Simulation summary

r²SCAN+rVV10 gives KPb2LaCl8 in Pmmm a CBM effective mass of 0.52 m_e.

r²SCAN+rVV10 predicts that the strontium lead cadmium chloride SrPb₂CdCl₈ in P2/m has a CBM effective mass of 1.30 m_e.

DFT-r2SCAN predicts that the sodium palladium sulfide Na₂PdS₂ in Immm has a CBM effective mass of 0.45 m_e.

DFT-r2SCAN gives the lithium magnesium rhenium oxide Li₃Mg₂ReO₆ in C2/m a CBM effective mass of 8.00 m_e.

r²SCAN+rVV10 predicts that C₂₂H₂₄O₂ in P-1 has a CBM effective mass of 5.40 m_e.

DFT-r2SCAN gives AlNaGe₂O₆ in C2/c a CBM effective mass of 0.43 m_e.

r²SCAN+rVV10 gives the strontium silver tin bromide SrAg₂SnBr₆ in R-3 a CBM effective mass of 0.78 m_e.

DFT-r2SCAN predicts that the sodium zinc phosphide NaZn₄P₃ in R-3m has a CBM effective mass of 0.30 m_e.

r²SCAN+U predicts that LiMn₂O₁₀P₂ in P1 has a CBM effective mass of 4.60 m_e.

r²SCAN+rVV10 predicts that the cesium plutonium iodide Cs₂PuI₆ in Fm-3m has a CBM effective mass of 3.90 m_e.

r²SCAN+rVV10 predicts that ZnSr₂SbP in P2₁/m has a CBM effective mass of 0.63 m_e.

r²SCAN+rVV10 gives BaPbI4 in C2/m a CBM effective mass of 0.50 m_e.